At the r2SCAN level, Sr2NiPt5Ga8 intermetallic (Imma, No. 74) (well-separated dopants) shows a shortest Ni–Ni distance of 4.964 angstrom.
At the r2SCAN level, Co8Ga7Ni intermetallic (Fd-3m, No. 227) (well-separated dopants) shows a shortest Ni–Ni distance of 4.919 angstrom.
At the r2SCAN level, Hf6NiPd5Ga6 (P-6) (close pair) shows a shortest Ni–Ni distance of 2.962 angstrom.